Computed values

Formula	Space group	System	Functional	Remark	Result
Y₂Si₂O₇ glass	-	reaction Si-O + NH3 → Si-NH2 + H-O of one molecule with one Si-O bond, single site chosen for a low-energy product: bond length 1.65 Å, Si under attack bound to 4 O, departing O bound to 1 Si and 2 Y with angles of 92° and 122° to that bond	r2SCAN+rVV10	this method missed its lab check on reaction energies; a learned potential made the glass; other bonds change too; the search is unsure in glasses with a metal	reaction free energy (25 °C, 1 bar of each gas) 0.59 eV; reaction free energy (400 °C, 1 bar of each gas) 1.25 eV; reaction free energy (900 °C, 1 bar of each gas) 2.10 eV
rhombohedral AlLaO₃	-	Co dopant on an Al site (Co_Al)	r2SCAN	-	QTAIM charge of the Co atom with the defect in the +2 charge state 1.76 e; QTAIM charge of the Co atom with the defect in the +1 charge state 1.68 e; QTAIM charge of the Co atom with the defect in the 0 charge state 1.49 e; QTAIM charge of the Co atom with the defect in the -1 charge state 1.36 e; QTAIM charge of the Co atom with the defect in the -2 charge state 0.93 e
α-cristobalite SiO2(101) with 4.9 single silanols per nm²	-	band of the bend of CH bonded to two C and Hf (mixed with the C-C stretch of CH bonded to two C and Hf; the 3rd highest in wavenumber of 6 such; 4 modes per cell) at the reacting site after the step O-H* + HfCp2Cl2 → O-Hf(C5H5)2Cl* + HCl, 1.6 nm² cell	PBEsol	not checked against measurements; the product may have lower forms; rough, from few k-points	total in-plane IR intensity per cell (both components added) 6.4 km/mol
SiO2 on Si3N4 (model 2)	-	N atom (bonded to 4 Si at 1.80 to 2.03 Å; 2.0 Å from the defect's centre; 5.5 Å into the amorphous Si3N4 from the other interface) at a Si dangling bond (backed by three N) (charge +1; 6.4 Å into the amorphous Si3N4 from the interface) in a stack	r2SCAN ΔSCF on HSE06 geometries	atoms' shifts narrowly missed their lab check; one small model of the interface	defect-induced shift in the N 1s binding energy of the same atom 1.65 eV
otherwise H-saturated Si(110) surface	-	band of the twist of SiH2 bonded to Cl and Si (one mode per cell) at the reacting site before the step SiH2Cl* → SiH* + HCl(g) (at two bonded surface atoms (Si-SiH2Cl and Si-H)), in-plane cell area of 1.3 nm²	rev-vdW-DF2	not checked against measurements	IR band intensity per simulation cell (electric field along the surface normal) 0.0 km/mol
N₃Nb₄	I4/mmm, #139	bound O–vacancy pair, with the vacancy on the N site,, lowest-energy N site	RPBE on rescaled r2SCAN geometries	not checked against measurements; the lowest interstitial has a host atom off its site, which may take a high barrier to reach; in the undisturbed crystal it would dissolve less, bind to vacancies more strongly and perhaps move faster	base-10 logarithm of the number of vacancies per host atom needed to bind half of the oxygen atoms at 100 °C -14.2; base-10 logarithm of the number of vacancies per host atom needed to bind half of the oxygen atoms at 400 °C -7.8; base-10 logarithm of the number of vacancies per host atom needed to bind half of the oxygen atoms at 800 °C -4.8
interstitial H near the interface of SiO2 on Si(001)	-	0.5 Å into the Si from interface 1, bonded to 2 Si at charge +1, bonded to 1 Si at charge -1	HSE06	one site in one model; its depth differs with its charge	net spin magnetic moment in charge state +1 0.00 μB; d(H–Si), shortest bond of the H atom, q = +1 1.593 Å; IAO partial charge on H (charge state +1) -0.17 e
amorphous In-Ga-Zn oxide (In:Ga:Zn = 1:2:1)	-	O atom (bonded to 2 Ga and 2 Zn; 3.07 Å from the defect) at interstitial H (charge +1; as a hydroxyl; nearest metals Ga at 2.4 Å, Ga at 2.4 Å, Zn at 2.6 Å, Zn at 2.7 Å and In at 2.8 Å)	LAK on r2SCAN geometries	such values missed their lab check; a learned potential made the glass	¹⁷O quadrupole coupling constant (C_Q) -3.05 MHz
non-crystalline Ga-Zn oxide of metal composition Ga:Zn = 5:1	-	O atom (bonded to 2 Ga and 1 Zn; 3.65 Å from the defect) at interstitial H (charge -1; as H on metal; nearest metals Ga at 1.6 Å, Ga at 2.3 Å, Ga at 2.6 Å, Ga at 3.0 Å and Ga at 3.2 Å)	LAK on r2SCAN geometries	such values missed their lab check; a learned potential made the glass; usually not the lowest form at this charge	¹⁷O quadrupole coupling constant (C_Q) -5.28 MHz
Al-site Mn in the Σ5 (210)/[001] symmetric tilt GB of RuAl with the CsCl structure	-	with 0.84 solute atoms per square nanometre	LDA	-	Mn solute magnetic moment 2.43 μB
[Fe(C₃H₃O₄)(H₂O)₅]⁺ cation in water	-	octahedral, quintet, ligand bound by 1 carboxyl O, protonated at carboxyl O; ligand, in any protonation state: malonate	B3LYP-D4/C-PCM with no outer waters	-	d(O–H) of the most positively charged hydrogen 0.971 Å; zero-point energy correction 494.2 kJ/mol; number of atoms directly bonded to the iron atom 6
SiCl₃CH₃(ads) → CH₃(ads) + SiCl₃(ads) on Co(0001)	-	-	RPBE//rev-vdW-DF2	the path may rise further; only an estimate, as no saddle converged; further bonds break past the saddle	Ea,app (from the gas-phase reactant) 2.17 eV
aminated monoclinic HfO2(001), with 3.8 bridging NH2 and 3.8 bridging OH per nm²	-	recoil ejection of H from the surface, kick along the outward normal to the H atom, which has 1 H-O bond to the surface and lies 1.39 Å below the highest atom, 1.06 nm² cell at 0 K	r2SCAN	-	H–O bond length to the surface before the recoil 1.00 Å; QTAIM charge of the kicked H atom prior to the kick 0.67 e; mean Bader charge on the bonded O neighbors before the kick -1.37 e
third intermediate in the aqueous cleavage of the Si-O bond of SiF3-OZr(OH)3 (a cluster model of a silicate of Zr) by water	-	3 further explicit waters, in pure water, associative path; at this point: adduct	ωB97M-V/SMD//B3LYP-D4	-	Wiberg bond index (WBI) for the Si-O bond to the departing group 0.49; IAO-derived charge of the silicon center 1.96 e; q_IAO(leaving O) -0.84 e
the reaction SiH4* → SiH3* + H* on Ru/Si-terminated CsCl-type RuSi(110) precovered with 2.1 tmm per nm²	-	0.97 nm² cell, tmm: trimethylenemethane	r2SCAN+rVV10//rev-vdW-DF2	the same calculation in rev-vdW-DF2 missed its lab check on clean surfaces' barriers; it may split as it lands	activation barrier relative to the adsorbed reactant 0.39 eV
hexagonal La₂O₃	P3̄m1, #164	Zr–N defect pair (Zr_La–N_O), charge 0, on the O site with 4 La at 2.37 to 2.45 Å, atom: O with 1 Zr at 2.05 Å and 3 La at 2.46 to 2.61 Å, 2.0 Å from the defect	PBEsol ΔSCF on r2SCAN geometries	such values missed their lab check	O 1s binding energy shift with respect to the corresponding site in the pristine bulk 0.40 eV; O 1s core-level binding energy shift relative to the average over O sites in the perfect crystal 0.53 eV
CTa	Fm3̄m, #225	Ir in solid solution, rich limits from the elemental reference phases or the onset of spontaneous vacancy formation, neglecting secondary compound phases	r2SCAN	not checked against measurements	equilibrium activation energy for diffusion by the interstitial mechanism, relative to its most stable site (Ta-rich limit) 7.50 eV; equilibrium activation energy for diffusion by the interstitial mechanism, relative to its most stable site (C-rich limit) 8.13 eV
F-decorated (112̄2)[11̄00] symmetric tilt grain boundary in hcp Ru	-	substituted for Ru, areal solute concentration 1.06 atoms/nm²	LAK + Landauer transport	the same calculation in r2SCAN missed its lab check on pure metals' clean boundaries; may not be converged	impurity-induced excess boundary resistance (resistance × area) 0.095 fΩ m²; specific resistance 0.488 fΩ m²; R̄ 45.2 %; Landauer conductance per unit area 0.9244 ×10¹⁵ S/m²
Ga–N bond cleavage in Ga(OH)F(H₂O)-NHGa(OH)₂(H₂O) (a cluster model of GaN) by OH⁻ in aqueous solution	-	3 additional explicit water molecules, 1 M etchant, hydrolysis	ωB97M-V/SMD//B3LYP-D4	this method missed its lab check; the metal has fewer neighbors than in many solids, so may react far more easily than its film; the metal may hold too few waters; ωB97M-V's barriers on metals are below measured ones; forms with a further bridge, which can be much lower, were left out	gas-phase electronic contribution to ΔG‡ at 25 °C 57.9 kJ/mol; continuum solvation component of the Gibbs free energy barrier at 25 °C 2.5 kJ/mol; zero-point component ΔE_ZPE of the Gibbs activation energy at 25 °C -7.3 kJ/mol; thermal enthalpy part of the Gibbs energy barrier at 25 °C -1.1 kJ/mol; −TΔS contribution to ΔG‡ at 25 °C 2.3 kJ/mol
gas-phase dissociative electron attachment e⁻ + BMe2(dmae) → BMe(dmae)⁻ (rearranged) + CH3	-	dmae: 2-dimethylaminoethoxo	ωB97M-V//ωB97X-D3(BJ)	not checked against measurements	minimum energy thermochemically required for the reaction at 0 K 4.36 eV
hexagonal GaN	-	Mn–F defect pair (Mn_Ga–F_N), charge +2, Cs symmetry, atom: the defect's F, with 3 Ga and 1 Mn as neighbours	r2SCAN	-	largest principal self-force constant with all other atoms frozen 4.34 eV/Å²; on-site force constant along the intermediate principal axis (all other atoms fixed) 4.28 eV/Å²; on-site IFC (softest axis, other atoms fixed) 4.07 eV/Å²
Ge(110) with a monolayer of H (one on each outermost Ge atom)	-	etch step (*Ge)(*GeH)2GeH + N2O(g) → (*GeH)2GeH-O-*Ge + N2(g) (N2O inserting O into the Ge-Ge back bond), simulation cell of 1.36 nm²	rev-vdW-DF2//r2SCAN+rVV10	r2SCAN+rVV10 missed its lab check on barriers	reaction barrier measured from the adsorbed initial state 2.10 eV; ΔETS vs. isolated reactants 1.97 eV; energy barrier for the back reaction from the adsorbed product complex 4.24 eV; overall activation energy (maximum energy rise from any state to any later state, desorption included) 2.10 eV
amorphous 3:2:1 indium-gallium-zinc oxide	-	O atom (neighbours In at 2.13 Å (which has 5 O), In at 2.29 Å (5 O), In at 2.32 Å (6 O), In at 2.33 Å (5 O); 2.4 Å from the defect) at an O vacancy (charge 0; the missing O was bonded to 3 In; nearest metals In at 1.9 Å, In at 1.9 Å, In at 2.5 Å, In at 3.0 Å and Ga at 3.4 Å), spectral broadening 1 eV, measured ZnO peak used as the energy calibration standard	r2SCAN with half a core hole	such values missed their lab check; a learned potential made the glass	O K-edge onset energy (σ = 0.25 Mb) 530.77 eV; centroid energy of the O K-edge absorption spectrum between 528 and 548 eV 537.90 eV; energy position of peak 1 of 4 in the O K-edge X-ray absorption near-edge structure 532.5 eV; energy of the 2nd of 4 peaks in the O K-edge XANES 535.0 eV; O K-edge absorption peak energy (3rd of 4 peaks) 537.6 eV; photon energy of the 4th of 4 absorption maxima at the oxygen K edge 540.8 eV
COOH adsorbed on Mo(110) with a precoverage of 1.7 (CH₃)₃CN nm⁻²	-	in-plane cell area 1.75 nm²	optB88-vdW//rev-vdW-DF2	the same calculation in rev-vdW-DF2 missed its lab check on clean surfaces; the clean surface's cell may differ in width	coverage-induced change in adsorption energy from the clean surface (positive if weaker) -0.13 eV